Simulation summary

Within mBEEF, Hf3Co4Ga in No. 123 is found to have a net magnetic moment μ of 0.4 Bohr magnetons per atom.
ScMnPd2 in P4/mmm was studied in PBEsol+SOC, where its net magnetic moment μ equals 1.0 Bohr magnetons per atom.